Simulation summary

Compound  Space group  System  Method  Remark  Result
pentatantalum trisilicide  Fmmm, orthorhombic  Cd replacing Ta (4-fold site), 1 in 20  MS0  -  electronic density of states near the Fermi level (within about 0.4 eV) 0.370 states/eV per atom
HfNi6Sb  P4/mmm  Ta substituting for Hf, 1 in 4  HSE06  -  electronic density of states near the Fermi level (within about 0.4 eV) 0.395 states/eV per atom
Pd3Bi  Pmma, orthorhombic  -  HSE06  -  electronic density of states near the Fermi level (within about 0.4 eV) 0.362 states/eV per atom
ScZrP2  R-3m, rhombohedral  -  mBEEF  -  electronic density of states near the Fermi level (within about 0.4 eV) 0.342 states/eV per atom
Hf6VSb2  P31m  neutral Sb vacancy, 27-atom cell  HSE06  -  electronic density of states near the Fermi level (within about 0.4 eV) 0.616 states/eV per atom
fcc silver  -  -  HSEsol  doubtful  electronic density of states near the Fermi level (within about 0.4 eV) 0.259 states/eV per atom
TiPt3Si3Ge  Pm  neutral Si vacancy (next to 5 Pt, 2 Si and 1 Ti), 32-atom cell  r2SCAN  -  electronic density of states near the Fermi level (within about 0.4 eV) 0.406 states/eV per atom
La2Pd4Ga3Si  C222, orthorhombic  neutral Pd monovacancy (site 3 of 3), 30-atom cell  rev-vdW-DF2  -  electronic density of states near the Fermi level (within about 0.4 eV) 0.617 states/eV per atom
NbAl5  C2/c  Zr substituting for Nb, 1 in 6  r2SCAN  -  electronic density of states near the Fermi level (within about 0.4 eV) 0.353 states/eV per atom
ordered Ca0.5Sr0.5Cd  R3m, rhombohedral  -  r2SCAN  doubtful  electronic density of states near the Fermi level (within about 0.4 eV) 0.757 states/eV per atom
ScSe5  Cmcm  -  vdW-DF3-opt2  -  electronic density of states near the Fermi level (within about 0.4 eV) 0.398 states/eV per atom
CsCl-type VRu  -  Ca replacing vanadium, 12.5% Ca  r2SCAN  -  electronic density of states near the Fermi level (within about 0.4 eV) 0.864 states/eV per atom; spin polarization near the Fermi level 55.47 %; net spin magnetization integrated over the cell 4.691 μB; maximum atom-resolved spin moment 1.194 μB
ordered In0.875Al0.125  Fm-3m, cubic  neutral In monovacancy (next to 12 In), 32-atom cell  HSE06  doubtful  electronic density of states near the Fermi level (within about 0.4 eV) 0.504 states/eV per atom
Ba2AgIn2  C2/m  -  r2SCAN  -  electronic density of states near the Fermi level (within about 0.4 eV) 0.533 states/eV per atom
Zr4GaN2S  P-6m2, hexagonal  -  optB88-vdW  -  electronic density of states near the Fermi level (within about 0.4 eV) 0.410 states/eV per atom
Ti5Si3O  P6_3/mcm, hexagonal  Zr replacing Ti (8-fold site), 3.33% Zr  r2SCAN+D3(BJ)-ATM  -  electronic density of states near the Fermi level (within about 0.4 eV) 0.503 states/eV per atom
ordered In2.5Al0.5N2As  P3m1, trigonal  -  WC  -  electronic density of states near the Fermi level (within about 0.4 eV) 0.162 states/eV per atom
TiMnRh2  P4/mmm, tetragonal  neutral Rh antisite on the Mn site, 32-atom cell  r2SCAN+rVV10  -  electronic density of states near the Fermi level (within about 0.4 eV) 0.382 states/eV per atom; spin polarization near the Fermi level -9.24 %; net spin magnetization integrated over the cell 37.53 μB; maximum atom-resolved spin moment 4.154 μB
Ba5ZnIn2  Pbam, orthorhombic  -  r2SCAN  -  electronic density of states near the Fermi level (within about 0.4 eV) 0.881 states/eV per atom
Ti8C4O3  C2/m, monoclinic  Ge replacing C (site 3 of 3), 1 in 8  HSE06  -  electronic density of states near the Fermi level (within about 0.4 eV) 0.309 states/eV per atom
D03 triiron silicide  -  Na replacing Fe (next to 4 Fe and 4 Si), 1 in 24  r2SCAN  -  electronic density of states near the Fermi level (within about 0.4 eV) 0.638 states/eV per atom; spin polarization near the Fermi level -39.00 %; net spin magnetization integrated over the cell 52.39 μB; maximum atom-resolved spin moment 2.714 μB
Y2Rh4AlGe3  P-4m2  Au substituting for Rh (site 1 of 3), 25% Au  M06-SX  -  electronic density of states near the Fermi level (within about 0.4 eV) 0.422 states/eV per atom
ordered Ga0.5Al1.5NSb  Cmm2, orthorhombic  S replacing Sb, 1 in 8  r2SCAN+SOC  -  electronic density of states near the Fermi level (within about 0.4 eV) 0.207 states/eV per atom
Ir3Sn4  P-1  -  BEEF-vdW  -  electronic density of states near the Fermi level (within about 0.4 eV) 0.530 states/eV per atom